With MS1, we obtain for the (10-10) surface of NbIrIn in P-62m (20.0 Å film) an E_vac − EF of 4.39 eV.

Calculations on GeSiCSn (010) in Pmm2 (t_film = 16.9 Å) with DFT (PBEsol) yield an E_vac − EF of 4.38 eV.

With r2SCAN meta-GGA, we obtain for AuAg2Sn2 in I4mm an atomic volume of 21.4 Å^3/atom.

Calculations on In5P4As in R-3m with DFT (PBEsol) yield a formation energy from the elements of -0.04 eV atom⁻¹.

Calculations on a substitutional Al impurity at the In site (12-fold site) in YAgIn5 intermetallic in P4/mmm (3.33% Al-doped) with optPBE-vdW yield a density of states within about 0.4 eV of the Fermi energy of 0.420 states/eV per atom.

With HSE06 hybrid DFT, we obtain for shandite-type Tl2Pd3S2 a density of states within about 0.4 eV of the Fermi energy of 0.397 states/eV per atom.

With r2SCAN meta-GGA, we obtain for the (11-20) surface plane of Sr2PdAl intermetallic in R3m (t_film = 13.1 Å) a calculated bandgap energy of 0.00 eV.

With HSE12s, we obtain for a neutral missing O atom in rubidium platinum oxide Rb3PtO4 in I4/mmm (32-atom supercell) (remark: doubtful: the run may have ended in a false, metastable or unconverged electronic or spin state) a density of states within about 0.4 eV of the Fermi energy of 0.446 states/eV per atom.

Calculations on a neutral In-on-Ga antisite (next to 2 As and 2 Sb) in Ga2In5AsSb6 in P1 (28-atom simulation cell, with respect to the elemental phases) with MACE-MPA-0+D3(BJ) (machine-learned potential) yield a ΔEf of 0.01 eV.

Calculations on the (110) surface plane of yttrium molybdenum nitride YMoN3 in P21/m (t_film = 6.0 Å) with r²SCAN+rVV10 yield a specific surface energy of 1.08 J m-2.

Calculations on the (110) surface of Au6CuIn2 in P42/mnm (12.5 Å film) with AM05 (remark: doubtful: it includes the strain energy of another functional's geometry) yield a specific surface energy of 1.21 J m-2.

With HISS, we obtain for SrTeO4 (strontium tellurate) in Pbcn a calculated lowest direct bandgap of 5.417 eV.

Calculations on Cu substituting for Ag in AgSe2O5 in P-1 (1 in 4) with HISS yield a calculated ε(lowest unoccupied) − ε(highest occupied) of 2.292 eV, a net spin magnetic moment per cell of 0.000 μ_B and a largest local magnetic moment (spin contribution) of 0.779 μ_B.

With r2SCAN meta-GGA, we obtain for a neutral missing Mg atom (site 3 of 3) in magnesium zinc oxide Mg3ZnO4 in C2/m (32-atom supercell) a largest local magnetic moment (spin contribution) of 0.315 μ_B.

With HSE06 hybrid DFT, we obtain for a (010) film of WIrRh (about 9 Å thick (on the ordered crystal's own axes), with Co for the outermost Ir) (remark: doubtful) an E_vac − EF of 4.57 eV.

With DFT (PBEsol), we obtain for the (11-20) surface of TaSnSe2 in P63/mmc (8.5 Å film) (remark: doubtful) a density of states within about 0.2 eV of the Fermi energy of 0.336 states/eV per atom.

Calculations on Mg2V2O7 in C2/c with HSE06 hybrid DFT yield a calculated maximum gap around the Fermi energy of 4.835 eV and a calculated ε(lowest unoccupied) − ε(highest occupied) of 4.835 eV.

Calculations on C substituting for N (next to 4 Sc and 2 Y) in YSc6InN8 in C2/m (1 in 16) with HSE06 hybrid DFT (remark: doubtful: a hybrid seldom loses a moment, so this one has probably kept a false state from its start) yield a calculated maximum gap around the Fermi energy of 0.621 eV, a calculated ε(lowest unoccupied) − ε(highest occupied) of 0.000 eV, a net spin magnetic moment per cell of 0.000 μ_B and a largest local magnetic moment (spin contribution) of 0.000 μ_B.

Calculations on a sheet of C2N2H5Cl in Cmc21 (3 layers) with rev-vdW-DF2 (remark: doubtful) yield a CBM depth below vacuum of 4.28 eV.

Calculations on the (100) surface of Pt2PdNi6 in P42/mnm (3.8 Å film) with PBEsol+SOC yield a net spin moment of 0.65 μB/atom.

Calculations on La substituting for Sr in SrCa2Zn2 in C2/m (1 in 5) with r2SCAN meta-GGA yield a substitutional energy of 0.28 eV.

With DFT (PBEsol), we obtain for a slab cut parallel to the (10-10) plane of TaAu5 intermetallic (film thickness ca. 13 Å, Miller–Bravais indices {11-20} in the underlying hexagonal lattice) a lattice constant a of 4.820 Å, a b lattice parameter of 4.931 Å, an average nearest-neighbour interatomic distance of 2.749 Å and a separation of the outermost nuclei along the surface normal of 11.30 Å.

With r2SCAN meta-GGA, we obtain for a substitutional Zn impurity at the Zr site in Zr2Si (dizirconium silicide) in I4/mcm (1 in every 16 substituted) a density of states within about 0.4 eV of the Fermi energy of 0.596 states/eV per atom.

Calculations on the neutral Cu self-interstitial in PdAu3Cu2In3 intermetallic in P-62m (27-atom supercell) with DFT (PBEsol) yield a density of states within about 0.4 eV of the Fermi energy of 0.306 states/eV per atom.

With GAM, we obtain for IrGeP (010) in Pmn21 (t_film = 10.8 Å) (remark: doubtful) an E_vac − EF of 4.27 eV.

With r²SCAN+rVV10, we obtain for a substitutional Au impurity at the Ir site in calcium iridium phosphide CaIrP in P213 (1 in every 8 substituted) a density of states within about 0.4 eV of the Fermi energy of 0.285 states/eV per atom.

Calculations on a sheet of Zr2SeTe3 in Pm (1 layer) with r2SCAN meta-GGA (remark: doubtful: it includes the strain energy of another functional's geometry) yield a formation energy from the elements of -1.17 eV atom⁻¹.

Calculations on a substitutional Sb impurity at the Se site in Cd6SSe2Te3 in C222 (1 in every 4 substituted) with r²SCAN+D4 (remark: doubtful) yield a net spin magnetic moment per cell of 0.184 μ_B and a largest local magnetic moment (spin contribution) of 0.059 μ_B.

With PET-OMat-S (machine-learned potential), we obtain for the neutral Bi self-interstitial in CaBi intermetallic in P4/mmm (32-atom cell, Bi-rich growth conditions) a ΔEf of 1.86 eV.

Calculations on the (100) surface of RbAgO2 in Cmcm (4.6 Å film) with r2SCAN meta-GGA yield a CBM depth below vacuum of 2.16 eV.

With optB88-vdW, we obtain for a neutral Se vacancy (site 3 of 7) in TaW3SSe7 in Cm (24-atom cell, from the pure elements) (remark: doubtful: it includes the strain energy of another functional's geometry) a ΔEf of 2.26 eV.

Calculations on a neutral missing La atom (next to 2 As and 4 Se) in La8As3Se5 in R-3m (32-atom supercell) with HSE06 hybrid DFT yield a density of states within about 0.4 eV of the Fermi energy of 0.326 states/eV per atom.